1. surface reaction CH3C(CH2)NC(CH3)NC(CH2)CH2_ads → CH3C(CH)NC(CH3)NC(CH2)CH2_ads + H_ads on single-crystal Cu(111): harmonic transition-state theory on RPBE//rev-vdW-DF2 log10 k_fwd (s⁻¹) at 200 °C 1.7, log10 k_fwd (s⁻¹) at 300 °C 3.7, log10 k_fwd (s⁻¹) at 400 °C 5.1, log10 kb (s⁻¹ per site, unit coverages) at 300 °C 6.7
2. titanium disilicide (No. 70), free-standing (010) nanofilm (thickness 0.62 nm), at 300 K with current in the [10-1] direction, ordered chlorine adatoms on the upper surface at 4.9 per nm², 9 atomic planes, both surfaces ending in silicon and cut 0.72 Å above the nearest underlying titanium plane, axes a, b, c in order of increasing length: RPBE on rescaled r2SCAN geometries (remark: not checked against measurements) ballistic conductance divided by width (Gb/W) 2.53 G₀/nm, conductance per unit cross-section in the ballistic limit 0.315 ×10¹⁵ S/m², ratio of ballistic conductance per cross-sectional area to that of the bulk 0.547, bulk-normalized conductivity (CRTA, same τ as bulk) 0.271, ballistic conductance ratio G/G_clean (same crystallographic direction) 0.696
3. reaction Rh(C2H4)2(acac)* + H* → Rh(C2H4)2* + Hacac* on Rh(211), Hacac: acetylacetone (enol), acac: acetylacetonate: harmonic transition-state theory on rev-vdW-DF2 (remark: this method missed its lab check on barriers; a pose with a barely broken bond is lower; only an estimate, as no saddle converged) log10 kb (s⁻¹ per site, unit coverages) at 300 °C -7.3
4. non-crystalline InGaZnO4 formed by cooling at 3 kelvin per picosecond, Ga atom (with a share of the trapped electrons; neighbours O at 1.93, 2.02, 2.04 and 2.09 Å; nearest metal In at 2.76 Å; 3.01 Å from the defect) at interstitial H (charge -1; as a hydroxyl; nearest metals Zn at 2.3 Å, Zn at 2.5 Å, In at 2.6 Å, In at 2.6 Å and Ga at 3.0 Å): HSE06 on r2SCAN geometries (remark: such values missed their lab check; a learned potential made the glass; it may ionize in a larger cell; metals trap two of the electrons, and in HSE06 such forms are almost never as stable as charge +1) C_Q(⁷¹Ga) -15.3 MHz, quadrupolar asymmetry parameter ηQ 0.68
5. wz-GaN with a cation-site B concentration of 16.7%, (0001) film, in-plane biaxial strain -3%, a single quasi-random Ga40B8N48 configuration: HSE06 on r2SCAN+rVV10 geometries (remark: this method missed its lab check) calculated band gap Eg (counting any defect levels) 3.78 eV
6. adatom of aluminum on the C15 Al2Ca(311) surface that ends in a plane of calcium, most stable bulk-truncated termination: r²SCAN (remark: not checked against measurements; this ideal face wouldn't be stable in equilibrium) hTST prefactor for jumps in the [0-11] direction 16 THz, modulus of the imaginary normal-mode frequency at the saddle-point configuration, jump along [0-11] 2.5 THz
7. the reaction CCHCHC* → 2 CHC* on N/Ti-terminated TiN(100): RPBE//rev-vdW-DF2 (remark: a much lower path may exist) reaction barrier measured from the adsorbed reactant 1.45 eV
8. reaction SiH2(SiH3)-SiH3 + F⁻ (Si-Si cleavage, aqueous, Si cluster model), extra explicit waters: 3, etchant: 1 M, mechanism: associative: ωB97M-V/SMD//B3LYP-D4 (remark: this method missed its lab check; the change with temperature is unreliable; rough, as its top isn't a saddle) free energy of activation ΔG_act (80 °C, max. rise from reactants or any prior minimum) 107.6 kJ/mol, base-10 logarithm of the per-bond Eyring rate in s⁻¹ at 80 °C and an etchant concentration of 1 mol L⁻¹ -3.0
9. the reaction SiClCH3* → SiCH3* + Cl* on Si-terminated CoSi2(111): rev-vdW-DF2 (remark: not checked against measurements) reaction energy E_rxn, non-interacting separate adsorbates 0.03 eV
10. gaseous 2,3-dimethyl-1,3-butadiene (dmbd), C atom (bonded to 2 H and C; one of 2 alike), free gas-phase molecule: r2SCAN on r2SCAN+rVV10 geometries Bader effective charge of carbon in the ground state -0.12 e, Bader charge of C with the core hole (hole charge included) -1.23 e
11. gaseous GeBr2I2, name: dibromodiiodogermane: binary-encounter-Bethe (BEB) theory on Hartree-Fock orbitals with an ωB97M-V threshold (remark: not checked against measurements) electron-impact ionisation rate coefficient for Maxwellian electrons at kT = 2 eV 7e-16 m³/s, electron-impact ionisation rate coefficient for Maxwellian electrons at kT = 3 eV 5.8e-15 m³/s, electron-impact ionisation rate coefficient for Maxwellian electrons at kT = 5 eV 3.6e-14 m³/s, electron-impact ionisation rate coefficient for Maxwellian electrons at kT = 10 eV 1.7e-13 m³/s
12. dissociative electron attachment to gas-phase WBr producing W⁻ and Br: PBE0-D3(BJ)//ωB97X-D3(BJ) (remark: not checked against measurements) minimum energy thermochemically required for the reaction at 0 K 2.82 eV
13. amorphous indium gallium zinc oxide with an atomic ratio of In:Ga:Zn = 3:2:1, In atom (bonded to 6 O at 2.06 to 2.27 Å), no defects, quench #2: r²SCAN (remark: such values missed their lab check, which had only other elements; a learned potential made the glass; the sign means little, as η is near 1) QCC C_Q for In-115 -236 MHz, quadrupolar asymmetry parameter ηQ 0.90
14. fluorinated bixbyite In2O3(111), with 3.4 F per nm², reaction In* + 3 F* + HCl(g) → In vacancy + InF2Cl(g) + HF(g) at a top In atom (originally bonded to 3 O and 3 F), 1.78 nm² cell: HSE06-D3(BJ)//r2SCAN+rVV10 (remark: r2SCAN+rVV10 missed its lab check on which materials etch) net reaction energy per atom removed 5.44 eV
15. scandium trialuminide (No. 221), Sc vacancy at the (111) coherent twin boundary, mirror-related twin domains: r2SCAN (VASP) relaxation volume Ω_rel in the bulk-like region distant from the fault -5.9 Å³
16. SiMe3(NMe2) adsorbed on hydroxylated monoclinic ZrO2(-111), with 4.5 bridging OH per nm², coverage 0.75 per nm², intact: ωB97M-V//r2SCAN+rVV10 (remark: not checked against measurements; a bond of the surface opens) binding energy to the surface (negative if bound) -1.07 eV